When the reaction Mo(cht)(CO)3 → Mo(cht)(CO)2* + CO (Mo(cht)(CO)3 = tricarbonyl(cycloheptatriene)molybdenum) at a full inhibitor layer of trimethoxy(propyl)silane (bound by Si(nPr)(OMe)3 + H* → SiC5H13O2* + CH4O; 2.8 per nm²), less one molecule per cell, on amorphous SiO2 with 4.1 OH per nm² (1.45 nm² cell, gas at 10 Pa) is calculated with transition-state theory on optB88-vdW//r2SCAN+rVV10 (remark: not checked against measurements; one patch of a glass that a learned potential made; the slab has a lower form; with estimated vibrations), the activation energy from the local Arrhenius slope for gaseous product desorption at 250 °C is 0.31 eV and the log10 of the rate coefficient for desorption of the gaseous product in s⁻¹ at 250 °C is 10.6.
We ran LAK on r2SCAN geometries on a Zn atom (neighbours O at 1.93, 1.99, 2.02 and 2.04 Å; H at 1.67 Å; nearest metal In at 2.95 Å; 1.67 Å from the defect) at interstitial H (charge 0; as H on metal; nearest metals Zn at 1.7 Å, In at 1.9 Å, Ga at 2.8 Å, Zn at 2.8 Å and In at 2.9 Å) in amorphous InGaZnO4 (remark: a learned potential made the glass; the structure isn't a minimum in HSE06; the isotropic part lacks core polarization; this form is never the stable one in HSE06) and found that its Fermi contact term a<sub>iso</sub> for ⁶⁷Zn is -34.7 MHz, its ⁶⁷Zn hyperfine coupling A<sub>xx</sub> (smallest-magnitude principal value) is -14.2 MHz, its ⁶⁷Zn hyperfine principal value (intermediate in magnitude) is -37.3 MHz and its largest-magnitude ⁶⁷Zn A-tensor principal component is -52.5 MHz.
When a Zr atom (bonded to 4 N, and to 3 Ru of the surface) of intact adsorbed Zr(NMe2)4 on Ru(0001), with a full layer of H in fcc hollows (coverage 0.99 per nm²) is calculated with r2SCAN+rVV10 (remark: partly dissociated, with a bond stretched by over 18%; a bond of the surface opens), the minimum Zr–N bond length is 2.06 angstrom, the longest Zr–N bond is 2.56 angstrom, the length of the shortest bond from zirconium to surface ruthenium is 3.17 angstrom, the max. Zr-Ru bond length (adsorbate-substrate) is 3.47 angstrom and the height above the topmost non-hydrogen atom of the adsorbate-free surface is 2.9 angstrom.
When rhombohedrally stacked 3L-GaS in the AbbA BccB CaaC configuration (atomic planes listed from the bottom, A/B/C for anions and a/b/c for cations) is calculated with HSE06 on r2SCAN+rVV10 geometries (remark: not checked against measurements), the atom-averaged electrostatic potential of layer 2 minus that of layer 1 (counting from the bottom) is -0.2 mV and the atom-averaged electrostatic potential of layer 3 minus that of layer 2 (counting from the bottom) is -13.4 mV.
We ran transition-state theory on optB88-vdW//r2SCAN+rVV10 on H2 adsorbed on a full inhibitor layer of 3-hexyne (bound by hexyne → C6H9* + ½ H2; 2.8 per nm²) on TiN(100) (clean surface) (at a gas pressure of 10 Pa, in a 1.78 nm² simulation cell) (remark: r2SCAN+rVV10 missed its lab check on layers' densities and losses) and found that its lg θ<sub>eq</sub> for molecular adsorption at 250 °C, with no reactions considered is -9.0.
When the point defect N<sub>O</sub> in baddeleyite-type HfO<sub>2</sub> (net charge -1, at the O lattice position having 4 Hf atoms 2.14 to 2.25 Å away) is calculated with r2SCAN (remark: such values missed their lab check, which had only other elements; the frozen core may make Hf's shifts 10 to 20% too large), the initial-state E<sub>B</sub>(defective) − E<sub>B</sub>(pristine) for Hf 4f, averaged over 2 atoms 2.1 Å from the defect center is -0.52 eV, the initial-state Hf 4f BE shift vs. pristine bulk (one atom at 2.2 Å from the defect center, lower-valued of 2 distinct environments there) is -0.48 eV and the Hf 4f BE(defective) − BE(pristine), initial state only, single atom, higher-valued of 2 kinds of site at 2.2 Å from the defect centre is -0.41 eV.
When the reaction Si-H* + AlMe2(OiPr) → Si-Me* + AlHMe(OiPr) (ligand's swap with surface hydrogen) on Si(100)-(2×1), with one H on each dimer atom (1.18 nm² cell) is calculated with r2SCAN+rVV10 (remark: its k-points omit Γ, so the gap may be too wide), the pre-reaction HOMO level of the slab relative to E<sub>vac</sub> is -5.25 eV, the vacuum-aligned lowest empty level of the slab before the surface reaction is -3.56 eV and the position of the slab's highest filled level on the vacuum scale following the reaction and release of any volatile product is -5.09 eV.